Simulation summary

According to rSCAN, AlB2P2As (space group #44) has a formation energy from the elements of -0.3 eV per atom.

At the r2SCAN+SOC level, SrLiSi (space group P63/mmc) shows a V/N of 25 Å³ per atom.